Computed values

formula  case  theory  remark  result
freestanding Hf₀.₅Zr₀.₅O₂ membrane with (1̄11) faces and 6 cation layers, derived from the monoclinic P21/c polymorph  Hf and Zr in alternate planes, bare, 1 Ca on Hf sites and 1 O vacancy per 44 Å² cell, dopants in the second cation layer  one-shot HSE06 on r²SCAN+rVV10 orbitals and geometries  not checked against measurements; includes a move of the O vacancy to the surface  E_sol(Ca) per Ca, rocksalt CaO absorbed, monoclinic HfO₂ expelled 0.492 eV per Ca
isolated slab with 6 metal-atom layers built from bulk P42/nmc ZrO₂ in the (101) orientation  Ca one cation layer below the outermost, 1 Ca-for-Zr substitution and 1 missing O per 45 Å² cell, nothing adsorbed, axes of the 3.6 × 3.6 × 5.2 Å cell  LDA on r²SCAN+rVV10 geometries  not checked against measurements  E_sol(Ca) per Ca, rocksalt CaO absorbed, monoclinic ZrO₂ expelled -0.580 eV per Ca; doping-induced shift of the dopant-side vacuum level relative to the far-side vacuum level -0.80 eV